TiSiC2 (P3m1)
functional: PBEsol
a: 3.179 Å
cell length c: 10.57 Å
density: 3.588 g cm⁻³
mean nearest-neighbour (NN) spacing: 1.935 Å
shortest C nearest-neighbour distance: 1.890 Å
maximum first-shell bond length around carbon: 2.073 Å

C5 Ta4 V1 (I4/mmm)
functional: PBE
volume: 10.9 Å³ per atom